First-principles data

PBEsol on HSE06 geometries run on monoclinic zirconium dioxide, tantalum–aluminum defect pair (Ta_Zr–Al_Zr), charge +1, spin 1/2, about C1 symmetry, nucleus: Ta with 7 O at 1.95 to 2.26 Å, part of the defect, 4.04 Å from the atom with the most spin (remark: a lower, rearranged state exists) finished: net spin on the atom (in its Voronoi cell) = -0.001 electrons
PBEsol on HSE06 geometries run on HfO2 [Pca21], Y on Hf's site next to Y on Hf's site, charge -1, spin 1/2, about C1 symmetry, nucleus: Hf with 7 O at 2.05 to 2.21 Å, 2.15 Å from the atom with the most spin (remark: this charge is never the stable one; the electron may be partly the host's own) finished: net spin on the atom (in its Voronoi cell) = -0.011 electrons
DD-PBE0 on HSE06 geometries run on zircon-type hafnium silicate, substitutional vanadium on the hafnium site, charge -2, spin 3/2, about C2v symmetry, nucleus: Si with 4 O at 1.60 to 1.64 Å, 3.49 Å from the atom with the most spin, mean of 2 alike finished: net spin on the atom (in its Voronoi cell) = 0.003 electrons
HSE06 run on diamond-cubic germanium, sulfur–aluminum defect pair (S_Ge–Al_Ge), at the measured lattice, charge 0, spin 1/2, about C3v symmetry, nucleus: Ge with 4 Ge at 2.45 Å, 6.1 Å from the atom with the most spin, mean of 6 alike (remark: the cell is far too small for this state; sensitive to the k-mesh) finished: net spin on the atom (in its Voronoi cell) = 0.013 electrons, net s spin on the atom (in its PAW sphere) = 0.004 electrons, net p spin on the atom (in its PAW sphere) = 0.003 electrons
r2SCAN on HSE06 geometries run on rutile (titanium dioxide), substitutional iridium on the titanium site (Ir_Ti), charge +3, spin 1, about D2h symmetry, nucleus: O with 3 Ti at 1.93 to 2.01 Å, 3.5 Å from the atom with the most spin, mean of 4 alike (remark: the ground state is unsure) finished: net spin on the atom (in its Voronoi cell) = 0.014 electrons
r2SCAN on HSE06 geometries run on 3C-gallium phosphide, substitutional tin on the phosphorus site (Sn_P), charge 0, spin 1/2, about C1 symmetry, nucleus: P with 4 Ga at 2.34 to 2.37 Å, 3.91 Å from the atom with the most spin finished: net spin on the atom (in its Voronoi cell) = 0.057 electrons
PBEsol on HSE06 geometries run on wurtzite AlN [P63mc], Li on Al's site next to Ti on Al's site, charge +1, spin 1, about C1 symmetry, nucleus: Ti with 4 N at 1.84 to 1.94 Å, part of the defect, 5.0 Å from the atom with the most spin (remark: the ground state is unsure) finished: net spin on the atom (in its Voronoi cell) = 0.004 electrons
DD-PBE0 on HSE06 geometries run on monoclinic IGZO [P2/m], vacancy–tungsten defect pair (V_In–W_In), Ga and Zn ordered in rows, charge -1, spin 1/2, on the In site with 6 O at a mean 2.19 Å and the In site with 6 O at a mean 2.19 Å, about C1 symmetry, nucleus: W with 6 O at 1.81 to 2.16 Å, part of the defect and with the most spin (remark: sensitive to the k-mesh) finished: net spin on the atom (in its Voronoi cell) = 0.764 electrons
r2SCAN on HSE06 geometries run on 4H-silicon carbide [P6₃mc], germanium–boron defect pair (Ge_Si–B_Si), 4H polytype, charge 0, spin 1/2, on the hexagonal site of Si and the hexagonal site of Si, about C1 symmetry, nucleus: Si with 4 C at 1.86 to 1.89 Å, 1.86 Å from the atom with the most spin, the lower in isotropic coupling's size of 2 such finished: net spin on the atom (in its Voronoi cell) = 0.003 electrons
HSE06 run on rutile SnO2 [P42/mnm], Co on Sn's site, charge 0, spin 1/2, about D2h symmetry, nucleus: Sn with 6 O at 2.04 to 2.11 Å, 3.66 Å from the atom with the most spin, mean of 4 alike finished: net spin on the atom (in its Voronoi cell) = 0.000 electrons, net d spin on the atom (in its PAW sphere) = -0.001 electrons
DD-PBE0 on HSE06 geometries run on ordered Hf₀.₅Zr₀.₅O₂ [Pc], tungsten–carbon defect pair (W_Hf–C_O), polar orthorhombic phase, Hf and Zr in alternate (001) planes, charge -1, spin 1/2, on the O site with 1 Hf and 2 Zr at a mean 2.11 Å, about C1 symmetry, nucleus: Zr with 7 O at 2.04 to 2.24 Å, 3.41 Å from the atom with the most spin finished: net spin on the atom (in its Voronoi cell) = 0.006 electrons
r2SCAN on HSE06 geometries run on diamond cubic silicon, chromium–gold defect pair (Crᵢ–Au_Si), charge 0, spin 3/2, about C3v symmetry, nucleus: Cr with 9 Si at 2.51 to 2.75 Å and 1 Au at 2.61 Å, part of the defect and with the most spin (remark: may be spin-contaminated; sensitive to the k-mesh) finished: net spin on the atom (in its Voronoi cell) = 3.406 electrons